Computed values

crystal	space group	method	formation energy [eV/atom]
tetragonal LiCa2AsO	P4/mmm	r2SCAN meta-GGA	-2.0